Computed values

| Compound | Space group | System | Method | Remark | Result |
|---|---|---|---|---|---|
| RuPt | #164 | - | r2SCAN | - | phonon-limited resistivity at 300 K 15.2 μΩ cm |
| ordered Hg0.2Mg0.8S0.2Te0.8 | #160 | - | PBEsol | - | bulk modulus 40 GPa |
| V5Cu | #65 | - | PBEsol | without LO-TO splitting | highest zone-center phonon frequency 295 cm-1 |
| Li2GeSSe2 | Imm2 | - | HSE06 | - | volume 22.2 Å³/atom |
| ordered SnS0.5Se1.5 | #31 | - | r2SCAN | - | calculated band gap 0.89 eV |
| GaAl2Sb3 | C2221 | - | r2SCAN | - | bulk modulus 55 GPa |
| BaMg2SeS2 | #71 | under uniaxial strain of -3% in the [001] direction | LDA | - | volume 22.6 Å³/atom |
| NbNi2In | #123 | - | r2SCAN | - | lattice constant a 3.151 Å; lattice constant c 6.071 Å; density 8.956 g/cm³; mean distance to the nearest neighbour 2.644 Å |